formula & case & functional & remark & O K-edge σ$_{abs}$ at peak 1 of 2 [Mb] & oxygen K-edge photoabsorption cross section at peak 2 of 2 [Mb] \\
\hline
low-density a-InGaZnO$_4$ (ρ = 4.75 g/cm³) & O atom (neighbours Ga at 1.81 Å (which has 4 O), In at 2.09 Å (5 O), Zn at 2.18 Å (5 O), In at 2.41 Å (5 O)), pristine, quenched model 8, 1 eV broadening, energies calibrated against the measured ZnO peak & r²SCAN with a full core hole & not checked against measurements; a learned potential made the glass & 1.04 & 0.75 \\